A surface Co atom (bonded to 9 Co, and to Cl of the adsorbate; 0.1 Å above the adsorbate-free surface's top heavy atom; one of 4 alike) beside reacted WOCl4 (split into Cl3OW (on Co) and Cl (on Co)) on clean Co(0001) (adsorbed at a surface density of 1.19 × 10¹⁴ per cm²) was studied in RPBE ΔSCF on r2SCAN+rVV10 geometries (remark: its lab check passed, but had no case like this; other products may be lower; about the mean of a spin-split line), where its ΔE$_B$(Co 2p3/2) relative to the substrate line equals -0.19 eV.